First-principles data

GGA-PBEsol run on PdAl (P213), -1% biaxial strain in the (001) plane finished: density of states within about 0.2 eV of the Fermi energy = 0.261 states/eV per atom, energy relative to the unstrained structure = 2.532 meV per atom, mean in-plane stress σ∥ (positive = tensile) = -2.969 GPa
r²SCAN run on MgCd4Te5 (#82) finished: hole effective mass mh* harmonically averaged over directions = 0.268 m₀
optB88-vdW run on LiSn2I5 (#5) finished: effective mass of electrons = 0.25 m₀
HSE run on Cd3HgS3Te (#156) finished: calculated E_gap = 0.25 eV
r²SCAN run on Ta3Mo3Ge2Si (#189) finished: phonon-limited basal-plane resistivity at room temperature = 81.04 μΩ cm, c-axis electron-phonon resistivity at room temperature = 35.82 μΩ cm, dimensionless electron–phonon coupling λel-ph = 0.313, mean free path of electrons at room temperature = 5.273 nm
r²SCAN run on Ca2NbN3 (#15) finished: effective mass of electrons = 0.54 m₀
HSE run on Zn4S2SeTe (R3m) finished: effective mass of electrons = 0.16 m₀
GGA-PBEsol run on L12 FeCu3 (remark: not the ground state) finished: net magnetic moment μ = 0.65 μB/atom
r²SCAN run on KErPo2 (P63/mmc) finished: V/N = 38.3 Å3/atom
HSE run on In5PSb4 (#44) finished: calculated direct band gap = 0.244 eV
PBEsol0 run on Rb3BAs2 (#15), external pressure of 3 GPa finished: calculated direct band gap = 3.062 eV
TM run on CsCl-type PdLi (Pm-3m) finished: calculated E_gap = 0.00 eV
GGA-PBEsol run on InGa5PSb5 (#156) (remark: without LO-TO splitting) finished: maximum zone-center phonon frequency (no LO-TO splitting) = 330 cm⁻¹
Tersoff (force field) run on Ge3Si5 (#160), uniaxial strain ε = +1.6% along [0001] (remark: without LO-TO splitting) finished: maximum zone-center phonon frequency (no LO-TO splitting) = 508 cm⁻¹
r2SCAN+rVV10 run on V2AlC MAX phase finished: density of states within about 0.2 eV of the Fermi energy = 0.537 states/eV per atom
PET-OMat-S (machine-learned potential) run on HfMoGa (#107) finished: C44 = 75.20 GPa, νH = 0.303, longitudinal wave velocity of the polycrystalline aggregate = 4.749 km/s, transverse elastic wave velocity in the polycrystal = 2.526 km/s, θD from the mean sound velocity = 324.2 K
r²SCAN run on NiPt5Cu4Ga2 (#12), external pressure of 8 GPa finished: V/N = 12.9 Å3/atom
r²SCAN run on BeCu2SnTe4 (#82) finished: calculated direct band gap = 0.467 eV
GGA-PBEsol run on LiSr2CuO4 (#123), with the lattice vectors of LiSr2AgO4 (remark: doubtful: two programs disagree under PBEsol) finished: lowest ω_opt(Γ) (< 0 if imaginary) = 72.62 cm⁻¹
rev-vdW-DF2 run on AgAl3 (Pmmm) finished: V/N = 16.7 Å3/atom
PET-OMAD-S (machine-learned potential) run on MoRh2Zn (#139) finished: E_form = -0.21 eV/atom
r2SCAN+D3(BJ) run on SiC (Cmmm), at 2 GPa finished: unit-cell parameter a = 3.742 Å, unit-cell parameter b = 9.609 Å, c = 3.129 Å, crystallographic density Dx = 2.367 g/cm³, mean nearest-neighbour distance = 1.616 Å, minimum first-shell distance around C = 1.368 Å [experiment: SiC (phase not stated) at ambient pressure: density 3.17 g/cm³ (298 K, synthetic)]
HSE run on LaCuOS (Cmme) finished: crystallographic density Dx = 5.661 g/cm³, mean nearest-neighbour distance = 2.277 Å, unit-cell parameter a = 5.703 Å, unit-cell parameter b = 5.739 Å, c = 8.981 Å, average nearest-neighbor distance at the 2-coordinate Cu site = 2.188 Å [experiment: LaCuOS (P4/nmm): density 6.14 g/cm³ (measured density)]
GGA-PBEsol run on Ag4Al (#65) (remark: without LO-TO splitting) finished: maximum zone-center phonon frequency (no LO-TO splitting) = 289 cm⁻¹
r²SCAN run on Zr3NiO (#63) finished: unit-cell parameter a = 3.336 Å, unit-cell parameter b = 10.95 Å, c = 8.785 Å, crystallographic density Dx = 7.214 g/cm³, mean nearest-neighbour distance = 2.366 Å, minimum first-shell distance around O = 2.290 Å
DFT-LDA run on CuGaAl (#107) (remark: doubtful: it includes the strain energy of another functional's geometry) finished: total energy with respect to the F-43m structure = 129.1 meV per atom
GGA-PBEsol run on Y3LuGaB3 (Cm) finished: E_form = -0.32 eV/atom
r²SCAN run on Mg2AgInS4 (#121) finished: V/N = 23.6 Å3/atom
MS0 run on Hf3S3Se2Te (#156), (0001) biaxial strain, ε = +0.75% finished: density of states within about 0.2 eV of the Fermi energy = 0.171 states/eV per atom
HSE run on kesterite Cu2ZnGeTe4 finished: calculated E_gap = 0.69 eV
MACE-MPA-0 (machine-learned potential) run on MgSc2Pd3 (#123), external pressure of 2.5 GPa finished: lowest ω_opt(Γ) (< 0 if imaginary) = 81.55 cm⁻¹
HSE run on SrF2 (#62) finished: calculated direct band gap = 9.410 eV